DFT results

Calculations on tetragonal Pd2PtCu [P4/mmm] with HSE06 yield an E_form of -0.1 eV atom⁻¹. With MS-PBEl, we obtain for cubic TiRu3 [Pm-3m] an E_form of -0.2 eV atom⁻¹. Calculations on orthorhombic YAl2N3 [Imm2] with r2SCAN+rVV10 yield an E_form of -1.6 eV atom⁻¹. With PBEsol, we obtain for trigonal CsNa5Bi2 [P3m1] an E_form of -0.4 eV atom⁻¹. With r2SCAN, we obtain for Rb4H3I [Pm-3m] an E_form of -0.5 eV atom⁻¹. Calculations on TlFeS2 [C2/m] with AM05 (remark: not the ground state; doubtful: it includes the strain energy of another functional's geometry) yield an E_form of -0.3 eV atom⁻¹. Calculations on orthorhombic SnSi2CGe2 [Imm2] with rev-vdW-DF2 (remark: doubtful: it includes the strain energy of another functional's geometry) yield an E_form of 0.4 eV atom⁻¹. With r2SCAN+rVV10, we obtain for MoCu2Ni [P4/mmm] (remark: doubtful: a missing or small moment may come from starting with too little spin, or none) an E_form of 0.4 eV atom⁻¹. With r2SCAN, we obtain for tetragonal VPtO4 [I4_1md] (remark: not the ground state) an E_form of -1.7 eV atom⁻¹. With HSE06, we obtain for hexagonal Si2CGe [P6_3mc] an E_form of 0.4 eV atom⁻¹. Calculations on monoclinic Sc4BiTe4 [C2/m] with OFR2 (remark: doubtful: it includes the strain energy of another functional's geometry) yield an E_form of -1.2 eV atom⁻¹. Calculations on CaMgScWO6 [Cm] with r2SCAN+D3(BJ) yield an E_form of -3.0 eV atom⁻¹. Calculations on Mg4BiAsN6 [Cm] with PBEsol yield an E_form of -0.3 eV atom⁻¹. Calculations on orthorhombic BaSrAg2Ga6 [Amm2] with r2SCAN+D4 yield an E_form of -0.4 eV atom⁻¹. Calculations on Re2MoS5Se [Cm] with rVV10 yield an E_form of -0.5 eV atom⁻¹. With PET-OMAD-S (machine-learned potential), we obtain for PdAg7 [Fm-3m] an E_form of 0.0 eV atom⁻¹.